Relaxed structures from a DFT study of Ni(CO)4 adsorbed on Al/Ni-terminated NiAl(110) precovered with 4.3 CO per nm²

They can include metastable forms and reference structures, such as a clean host or a free molecule. Learned potentials proposed many of the starting structures, and made any amorphous part.

A slab (Al32C8Ni33O8), relaxed in rev-vdW-DF2 with the first 32 atoms held:
81
Lattice="9.9787 0 0 -3.3262 9.408 0 0 0 27.5" pbc="T T F"
Ni 0 0 6
Al 2.495 0 6
Ni 4.989 0 6
Al 7.484 0 6
Al -0.832 2.352 6
Ni 1.663 2.352 6
Al 4.158 2.352 6
Ni 6.652 2.352 6
Ni -1.663 4.704 6
Al 0.832 4.704 6
Ni 3.326 4.704 6
Al 5.821 4.704 6
Al -2.495 7.056 6
Ni 0 7.056 6
Al 2.495 7.056 6
Ni 4.989 7.056 6
Al 0.832 1.176 8.037
Ni 3.326 1.176 8.037
Al 5.821 1.176 8.037
Ni 8.316 1.176 8.037
Ni 0 3.528 8.037
Al 2.495 3.528 8.037
Ni 4.989 3.528 8.037
Al 7.484 3.528 8.037
Al -0.832 5.88 8.037
Ni 1.663 5.88 8.037
Al 4.158 5.88 8.037
Ni 6.653 5.88 8.037
Ni -1.663 8.232 8.037
Al 0.832 8.232 8.037
Ni 3.326 8.232 8.037
Al 5.821 8.232 8.037
Ni 6.678 2.323 10.019
Ni 1.638 2.382 10.019
Al 4.158 2.352 9.993
Ni 3.289 4.715 10.013
Al 5.822 4.71 10.038
Al -0.833 9.403 10.037
Ni 1.701 9.398 10.013
Al -0.832 2.352 10.077
Ni -1.66 4.724 10.129
Al 0.814 4.715 10.09
Ni -0.018 7.041 10.139
Al -2.494 7.056 10.118
Al 2.495 7.056 10.074
Ni 5.008 7.071 10.139
Al 4.176 9.397 10.09
Ni 6.649 9.389 10.129
Ni 3.361 1.225 11.925
Ni 4.955 3.479 11.926
Al 0.857 1.25 12.046
Al 7.459 3.455 12.046
Al 4.079 5.828 12.042
Al 0.912 8.284 12.042
Al 5.788 1.198 12.082
Al 2.528 3.506 12.083
Ni 8.334 1.13 12.189
Ni -0.019 3.575 12.189
Ni 6.484 5.668 12.23
Al -0.933 5.937 12.194
Ni 1.591 5.89 12.187
Ni 3.4 8.222 12.187
Al 5.924 8.176 12.194
Ni -1.494 8.446 12.227
C 8.102 1.357 13.931
C 0.205 3.352 13.932
C 1.788 5.796 13.943
C 3.205 8.314 13.944
C 6.184 5.349 13.975
C -1.191 8.766 13.972
Ni -2.493 7.059 14.083
O 5.756 4.83 14.934
O -0.761 9.287 14.93
O 7.929 1.524 15.062
O 0.374 3.189 15.064
O 1.942 5.715 15.085
O 3.053 8.395 15.086
C -1.402 6.187 15.24
C 6.396 7.936 15.237
O -0.856 5.705 16.124
O 5.854 8.426 16.119

A slab (Al32C4Ni32O4), relaxed in rev-vdW-DF2 with the first 32 atoms held:
72
Lattice="9.9787 0 0 -3.3262 9.408 0 0 0 27.5" pbc="T T F"
Ni 0 0 6
Al 2.495 0 6
Ni 4.989 0 6
Al 7.484 0 6
Al -0.832 2.352 6
Ni 1.663 2.352 6
Al 4.158 2.352 6
Ni 6.652 2.352 6
Ni -1.663 4.704 6
Al 0.832 4.704 6
Ni 3.326 4.704 6
Al 5.821 4.704 6
Al -2.495 7.056 6
Ni 0 7.056 6
Al 2.495 7.056 6
Ni 4.989 7.056 6
Al 0.832 1.176 8.037
Ni 3.326 1.176 8.037
Al 5.821 1.176 8.037
Ni 8.316 1.176 8.037
Ni 0 3.528 8.037
Al 2.495 3.528 8.037
Ni 4.989 3.528 8.037
Al 7.484 3.528 8.037
Al -0.832 5.88 8.037
Ni 1.663 5.88 8.037
Al 4.158 5.88 8.037
Ni 6.653 5.88 8.037
Ni -1.663 8.232 8.037
Al 0.832 8.232 8.037
Ni 3.326 8.232 8.037
Al 5.821 8.232 8.037
Al 2.495 0 10.032
Al 4.158 2.352 10.032
Al 5.821 4.704 10.032
Al -2.495 7.056 10.032
Al 7.484 0 10.089
Ni 9.955 0.017 10.053
Ni 6.678 2.334 10.066
Al -0.832 2.352 10.089
Ni 1.638 2.37 10.066
Ni -1.639 4.686 10.053
Al 0.832 4.704 10.089
Ni 3.302 4.721 10.053
Ni 0.026 7.038 10.066
Al 2.495 7.056 10.089
Ni 4.964 7.074 10.066
Ni 1.688 9.391 10.053
Ni 3.323 1.179 11.964
Ni 4.993 3.525 11.964
Ni 6.649 5.882 11.964
Ni -1.659 8.23 11.964
Al 0.876 1.131 12.114
Al 5.764 1.202 12.115
Al 2.552 3.502 12.115
Al 7.44 3.573 12.114
Al 4.202 5.834 12.114
Al -0.889 5.907 12.114
Al 5.879 8.205 12.114
Al 0.788 8.278 12.114
Ni 8.292 1.192 12.155
Ni 0.024 3.511 12.155
Ni 1.639 5.897 12.156
Ni 3.351 8.214 12.156
C 8.201 1.256 13.923
C 0.115 3.447 13.923
C 1.54 5.968 13.923
C 3.452 8.143 13.923
O 8.141 1.298 15.076
O 0.175 3.405 15.076
O 1.474 6.015 15.075
O 3.518 8.095 15.075
